## C on Si's site with added H near the interface of SiO2 on the polar faces of 4H-SiC, 6.4 Å into the 4H-SiC from interface 2, the C face, (000-1), of 4H-SiC against SiO2
DFT-HSE06 results
remark: one site in one model; shallow levels aren't counted; the passivant doesn't stay bonded at the defect
stable charge state q at E_F = E_V (4H-SiC): 1 e
stable charge state at the CBM of 4H-SiC: -1 e